First-principles data

| compound | space group | system | method | thermopower at 600 K for a doping level of 1e+18 cm⁻³ [μV K⁻¹] | thermopower at 600 K for a doping level of 1e+19 cm⁻³ [μV K⁻¹] | thermopower at 600 K for a doping level of 1e+20 cm⁻³ [μV K⁻¹] | thermopower at 600 K for a doping level of 1e+21 cm⁻³ [μV K⁻¹] |
|---|---|---|---|---|---|---|---|
| LaRhC₂ | P4₁ | n-type carriers | HSE06+SOC | 52 | 3 | -194 | -106 |